Simulation summary

With GGA-PBEsol, we obtain for GdAu$_{2}$ (P6/mmm) (at 3 GPa) (remark: doubtful) a mean Fermi velocity of 4.385 10⁵ m/s.
Calculations on InGaAlSb$_{3}$ (P3m1) (+1.5% biaxial strain in the (0001) plane) with PET-OMat-S (machine-learned potential) yield an energy relative to the unstrained cell of 4.055 meV/atom and a mean in-plane stress, positive in tension of 1.323 GPa.